Simulation summary

formula	space group	case	functional	remark	result	experiment
SnHf₃O₈	P1̄	-	r2SCAN meta-GGA	-	formation energy -3.37 eV/atom	-
Al₃CuCo₂	C2/m	(001) in-plane biaxial strain of -3.6%	GGA-PBEsol	-	calculated band gap 0.00 eV	-
InTi₃N₄	Pm3̄m	-	DFT-LDA	-	bulk elastic modulus 277 GPa	-
TiZrHf₂O₈	Pmm2	ε_[100] = +3%, uniaxial	PET-OMAD-S (machine-learned potential)	-	strain energy per atom 8.757 meV/atom; applied uniaxial stress (σ > 0 for tension) 7.215 GPa	-
HfZrPb₂Se₆	Cm	-	r²SCANh	-	calculated band gap 1.74 eV	-
SnHfGa₂Cu₂O₈	Imm2	at the lattice parameters of Cu₂In₂HfSnO₈	GGA-PBEsol	-	calculated band gap 0.00 eV	-
NiH	Fm3̄m	-	MACE-MPA-0 (machine-learned potential)	-	polycrystalline longitudinal sound velocity 5.934 km s⁻¹; transverse sound velocity v_t of the polycrystalline aggregate 2.782 km s⁻¹; elastic-constant Debye temperature T_D 500.5 K	Debye temperature 366 K
AlGaY₂N₄	Cm	-	GGA-PBE	-	effective mass of electrons 0.20 m0	-
SnAg₂Li	P4₂/mmc	-	DFT-LDA	doubtful: it includes the strain energy of another functional's geometry	energy relative to the Fm3̄m ordering 96.63 meV/atom	-
CrBaO₂	P4/mmm	-	PET-OMat-S (machine-learned potential)	-	volume per atom 16.4 Å³/atom	-
SnSiGe₂	Pmm2	-	PET-OMAD-S (machine-learned potential)	-	volume per atom 24.8 Å³/atom	-
NbTaP₂	Pmm2	-	GGA-PBEsol	-	DOS near E_F (about ±0.2 eV) 0.187 states/eV per atom	-
Ga₃InSe₃S	P3m1	6 GPa	HSE06@PBE	-	calculated minimum vertical band gap 1.531 eV	-
In	P6₃/mmc	-	rev-vdW-DF2	-	DOS near E_F (about ±0.2 eV) 0.412 states/eV per atom	-
GaAgCl₂Br₂	C2/m	-	rev-vdW-DF2	-	formation energy -0.88 eV/atom	-
HfSiO4	I41md	on the lattice of GeSiO4	HSE06@PBE	-	calculated minimum vertical band gap 5.739 eV	-
Ga₂PtRh	P4/mmm	-	SevenNet-l3i5 (machine-learned potential)	without LO-TO splitting	highest-frequency Γ mode without LO–TO splitting 200 1/cm	-
B3 BeS	-	ε_[001] = -0.75%, uniaxial	HSE06@PBE	-	calculated band gap 4.01 eV	unstrained BeS (F-43m): band gap 5.5 eV
ZnCdSe₂	P3m1	-	PBE+D3(BJ)	-	bulk elastic modulus 58 GPa	-
ZnMgO₂	P3m1	ε_[0001] = +1.6%, uniaxial	GGA-PBE	-	ε(0) 7.9	-
Ga2InAl2N5	R3m	+2% biaxial strain in the (0001) plane, other dimensions held	GGA-PBE	-	strain energy per atom 13.04 meV/atom; average of the two in-plane principal stresses (tension taken as positive) 9.998 GPa	-
Sc2GeSiO7	Cm	+1.5% shear strain between [010] and [001]	PET-MAD-S 1.6 (machine-learned potential)	-	strain energy per atom 0.689 meV/atom; shear stress 1.209 GPa	-
MgGeN₂	P3m1	-	DFT-LDA	-	single-crystal elastic constant C33 302.2 GPa; single-crystal elastic constant C44 59.99 GPa	-
Ge₅Si₂C	P3m1	(0001)-plane biaxial strain: +1%, cell clamped out of plane	PET-OMat-S (machine-learned potential)	-	strain energy per atom 2.207 meV/atom; average of the two in-plane principal stresses (tension taken as positive) 1.738 GPa	-
Ga2B3N3P2	Cm	-	GLLB-SC	-	direction-averaged hole mass m_h (harmonic mean) 0.392 m0	-
Mn₂Sb	P4/nmm	-	DFT-LDA	not the ground state	DOS near E_F (about ±0.2 eV) 1.142 states/eV per atom; degree of spin polarisation around E_F 6.37 %; maximum local spin moment 2.682 Bohr magnetons	ordered moment 2.1 μB (Cu2Sb type, for Mn, Mn1 site, antiparallel to Mn2)
Ru₃TiO₈	C2/m	ε_[001] = -3%, uniaxial	MACE-MPA-0 (machine-learned potential)	-	volume per atom 10.8 Å³/atom	-
MnGeO₄	Cmmm	at the lattice parameters of MnSnO₄	DFT-LDA	-	maximum local spin moment 2.708 Bohr magnetons	-
Pt8In2Te	P4/mmm	-	SevenNet-0 (machine-learned potential)	-	volume per atom 17.6 Å³/atom	-
BiScO₂Te	I4mm	(110) in-plane biaxial strain of -1%	PW91	-	calculated band gap 0.75 eV	-
Bi₄TeSe₅	-	freestanding sheet	PBE0@PBE	-	calculated band gap 1.93 eV	-
CuNiCo	P3m1	ε_[11̄00] = -2%, uniaxial	EAM (force field)	-	volume per atom 11.2 Å³/atom	-